Si0.5Ge0.5(100)(2×1) surface with one chlorine atom bonded to each end of every dimer, C atom (in C8H24HfN4; bonded to 3 H and N; C-N 1.48 Å; one of 2 alike) of reacted Hf(NMe2)4 (turned into C8H24ClHfN4 (with Cl from the slab, on Si)), coverage 0.82 per nm²; r2SCAN on r2SCAN+rVV10 geometries (remark: one random arrangement of the alloy; other products may be lower); Q_Bader of C (ground state) 0.24 e; Bader charge on core-ionised C, counting the hole's positive charge -0.81 e; core-hole-induced increase in the adsorbate's Bader electron count (overestimates CT) 0.17; difference between the highest and lowest initial-state C 1s shifts of like atoms 0.18 eV
clean Ru(0001) surface, C atom (in C14H18Ru; bonded to 3 C and Ru) of reacted Ru(EtCp)2 (rearranged), coverage 0.99 per nm²; r2SCAN on r2SCAN+rVV10 geometries (remark: other products may be lower); Q_Bader of C (ground state) -0.09 e
amorphous HfO2 with 6.7 F per nm², C atom (bonded to 3 H and Si; one of 2 alike) of intact adsorbed SiMe2(NMe2)2, coverage 0.84 per nm²; r2SCAN on r2SCAN+rVV10 geometries (remark: one small patch, and a learned potential made the glass; the surface is metastable, as it has a lower form); Q_Bader of C (ground state) -0.74 e; Bader charge on core-ionised C, counting the hole's positive charge -1.42 e; core-hole-induced increase in the adsorbate's Bader electron count (overestimates CT) 0.08; difference between the highest and lowest initial-state C 1s shifts of like atoms 0.06 eV
(0001)-oriented α-Al2O3 with its surface hydroxylated to 15.3 bridging OH per nm², C atom (in a molecule with no bond to the surface; bonded to 2 H, C and Ru; one of 2 alike) of intact adsorbed (2,4-dimethylpentadienyl)(ethylcyclopentadienyl)ruthenium, coverage 0.73 per nm²; r2SCAN on r2SCAN+rVV10 geometries; Q_Bader of C (ground state) -0.11 e; Bader charge on core-ionised C, counting the hole's positive charge -1.18 e; core-hole-induced increase in the adsorbate's Bader electron count (overestimates CT) 0.06
fluorinated (111)-oriented bixbyite Y2O3 surface with 3.1 μ-F per nm², C atom (in C5H7O2; bonded to O and 2 C; one of 2 alike) of reacted acetylacetone (enol) (split into C5H7O2 (on Y) and H (on O)), coverage 0.52 per nm²; r2SCAN on r2SCAN+rVV10 geometries (remark: other products may be lower); Q_Bader of C (ground state) 0.84 e; difference between the highest and lowest initial-state C 1s shifts of like atoms 0.07 eV
clean (-111)-oriented monoclinic ZrO2 surface, C atom (bonded to O and Co, and to O of the surface) of intact adsorbed dicobalt hexacarbonyl tert-butylacetylene, coverage 0.75 per nm²; r2SCAN on r2SCAN+rVV10 geometries (remark: at best metastable, as a reacted form is lower; less sure, as electrons probably drifted into a level that the hole pulls down); Bader charge on core-ionised C, counting the hole's positive charge 0.46 e; core-hole-induced increase in the adsorbate's Bader electron count (overestimates CT) 0.71
bare 4H-SiC(11-20), surface C atom (bonded to 3 Si, and to Si of the adsorbate; level with the adsorbate-free surface's top heavy atom) beside reacted SiH2Cl2 (split into ClH2Si (on C and Si) and Cl (on Si)), coverage 0.93 per nm²; r2SCAN on r2SCAN+rVV10 geometries (remark: other products may be lower); Q_Bader of C (ground state) -2.72 e; Bader charge on core-ionised C, counting the hole's positive charge -2.37 e
α-cristobalite SiO2(101) with 4.9 Q³ silanols/nm², C atom (in C4H12NO3Si; bonded to 3 H and Si) of the adsorbed product of the step O-SiMe2(NMe2)* + O3 → O-SiMe(NMe2)(OOOMe)* (earlier: SiMe2(NMe2)2 binds at O-H and loses NMe2 as HNMe2), coverage 0.61 per nm²; r2SCAN on r2SCAN+rVV10 geometries (remark: the product may have lower forms); Q_Bader of C (ground state) -0.79 e; Bader charge on core-ionised C, counting the hole's positive charge -1.43 e; core-hole-induced increase in the adsorbate's Bader electron count (overestimates CT) 0.08
clean C54 TiSi2(001) surface, C atom (in C3H9Si; bonded to 3 H and Si, and to Ti of the surface) of reacted SiMe3(OMe) (split into C3H9Si (on Si and Ti) and CH3O (on Ti)), coverage 0.64 per nm²; r2SCAN on r2SCAN+rVV10 geometries (remark: the thin slab distorts; the surface is metastable, as it has a lower form; other products may be lower); Q_Bader of C (ground state) -0.74 e; Bader charge on core-ionised C, counting the hole's positive charge -1.41 e; core-hole-induced increase in the adsorbate's Bader electron count (overestimates CT) 0.60
pristine (10-10) facet of β-phase Si3N4, C atom (bonded to 3 H and N; one of 2 alike) of intact adsorbed SiMe3(NMe2), coverage 0.76 per nm²; r2SCAN on r2SCAN+rVV10 geometries (remark: a bond of the surface opens); Q_Bader of C (ground state) 0.23 e; Bader charge on core-ionised C, counting the hole's positive charge -0.83 e; core-hole-induced increase in the adsorbate's Bader electron count (overestimates CT) 0.12
clean Cu2O(111), C atom (in C13H17HfO; bonded to 3 H and C; one of 2 alike) of reacted Hf(MeCp)2Me(OMe) (split into C13H17HfO (on O) and CH3 (on Cu)), coverage 0.81 per nm²; r2SCAN on r2SCAN+rVV10 geometries (remark: another termination may be more stable; the surface is metastable, as it has a lower form; includes a rearrangement of the slab; other products may be lower); Q_Bader of C (ground state) 0.08 e; Bader charge on core-ionised C, counting the hole's positive charge -1.15 e; core-hole-induced increase in the adsorbate's Bader electron count (overestimates CT) 0.14; difference between the highest and lowest initial-state C 1s shifts of like atoms 0.27 eV
bare hexagonal La2O3(0001), C atom (bonded to O and Mo; one of 4 alike) of intact adsorbed Mo(CO)6, coverage 0.83 per nm²; r2SCAN on r2SCAN+rVV10 geometries (remark: a bond of the surface opens; a little less sure, as it converged slowly); Bader charge on core-ionised C, counting the hole's positive charge 0.27 e; core-hole-induced increase in the adsorbate's Bader electron count (overestimates CT) 0.16
bare Ta(110), C atom (in C4F2; bonded to F and 2 C, and to Ta of the surface) of reacted hexafluorobutadiene (split into 4 × F (on Ta) and C4F2 (on Ta)), coverage 0.81 per nm²; r2SCAN on r2SCAN+rVV10 geometries (remark: other products may be lower); Q_Bader of C (ground state) 0.38 e; Bader charge on core-ionised C, counting the hole's positive charge -0.64 e; core-hole-induced increase in the adsorbate's Bader electron count (overestimates CT) 0.97
hydrogen-passivated Si(100)-2×1 surface with a single H on every dimer atom, C atom (in C5H5Ni; bonded to H, 2 C and Ni; one of 5 alike) of the adsorbed product of the step Si-H* + NiCp2 → Si-Ni(C5H5)* + CpH, coverage 0.85 per nm²; r2SCAN on r2SCAN+rVV10 geometries (remark: the product may have lower forms); Q_Bader of C (ground state) -0.15 e; difference between the highest and lowest initial-state C 1s shifts of like atoms 0.42 eV
clean Cu(111) surface, C atom (bonded to 3 H and C; one of 2 alike) of intact adsorbed Et2S, coverage 1.14 per nm²; r2SCAN on r2SCAN+rVV10 geometries; Q_Bader of C (ground state) 0.08 e
hydroxylated anatase TiO2(001) slab with 4.7 terminally bound OH per nm² of surface, C atom (in CH3O; bonded to 3 H and O) of the adsorbed product of the step OH* + MeOH → OMe* + H2O, coverage 0.78 per nm²; r2SCAN on r2SCAN+rVV10 geometries (remark: the real surface's full reconstruction is left out; the product may have lower forms); Q_Bader of C (ground state) 0.47 e; Bader charge on core-ionised C, counting the hole's positive charge -0.59 e; core-hole-induced increase in the adsorbate's Bader electron count (overestimates CT) 0.23
hydroxylated wurtzite ZnO(0001) surface with 5.6 OH per nm² in bridge sites, C atom (in C2H5; bonded to 3 H and C) of reacted AlEt3 (split into C4H10Al (on O) and C2H5 (on Zn)), coverage 0.92 per nm²; r2SCAN on r2SCAN+rVV10 geometries (remark: the slab has an unscreened polarization field; other products may be lower); Q_Bader of C (ground state) -0.01 e; Bader charge on core-ionised C, counting the hole's positive charge -1.09 e; core-hole-induced increase in the adsorbate's Bader electron count (overestimates CT) 0.20
CoSi2(111) without adsorbates, its outer trilayer consisting of one Co plane between two Si planes, C atom (bonded to 3 H and N) of intact adsorbed HNEtMe, coverage 0.91 per nm²; r2SCAN on r2SCAN+rVV10 geometries; Q_Bader of C (ground state) 0.25 e; Bader charge on core-ionised C, counting the hole's positive charge -0.83 e; core-hole-induced increase in the adsorbate's Bader electron count (overestimates CT) 0.33
pristine p(2×2)-reconstructed Ge(100) with buckled dimers, C atom (in C2H6N; bonded to 3 H and N; one of 2 alike) of the adsorbed product of the step Hf(NMe2)3* → Hf(NMe2)2* + NMe2* (earlier: Hf(NMe2)4 dissociates at its bond to NMe2), coverage 0.78 per nm²; r2SCAN on r2SCAN+rVV10 geometries (remark: the product may have lower forms); Q_Bader of C (ground state) 0.36 e; Bader charge on core-ionised C, counting the hole's positive charge -0.77 e; core-hole-induced increase in the adsorbate's Bader electron count (overestimates CT) 0.18; difference between the highest and lowest initial-state C 1s shifts of like atoms 0.05 eV
clean Pt(111) surface, C atom (in C4H10AlO; bonded to 3 H and C; one of 2 alike) of the adsorbed product of the step AlMe2(OiPr) → AlMe(OiPr)* + Me*, coverage 0.94 per nm²; r2SCAN on r2SCAN+rVV10 geometries (remark: the program warned about the relaxation's electronic state; the product may have lower forms); Q_Bader of C (ground state) -0.01 e; Bader charge on core-ionised C, counting the hole's positive charge -1.09 e; core-hole-induced increase in the adsorbate's Bader electron count (overestimates CT) 0.40; difference between the highest and lowest initial-state C 1s shifts of like atoms 0.24 eV
clean Ir(111) surface, C atom (bonded to 3 H and C; one of 4 alike) of intact adsorbed Hf(NEtMe)4, coverage 0.63 per nm²; r2SCAN on r2SCAN+rVV10 geometries; Q_Bader of C (ground state) 0.00 e; difference between the highest and lowest initial-state C 1s shifts of like atoms 0.41 eV
bare β-Ga2O3(010), C atom (bonded to H and 2 O, and to O of the surface) of intact adsorbed HCOOH, coverage 0.73 per nm²; r2SCAN on r2SCAN+rVV10 geometries (remark: the surface is metastable, as it has a lower form; at best metastable, as a reacted form is lower; a bond of the surface opens); Q_Bader of C (ground state) 1.65 e; Bader charge on core-ionised C, counting the hole's positive charge 0.46 e; core-hole-induced increase in the adsorbate's Bader electron count (overestimates CT) 0.68
bare Ti(0001), C atom (in C2H5O; bonded to 3 H and C) of reacted EtOH (split into C2H5O (on Ti) and H (on Ti)), coverage 0.84 per nm²; r2SCAN on r2SCAN+rVV10 geometries (remark: other products may be lower); Q_Bader of C (ground state) -0.03 e; Bader charge on core-ionised C, counting the hole's positive charge -1.16 e; core-hole-induced increase in the adsorbate's Bader electron count (overestimates CT) 0.35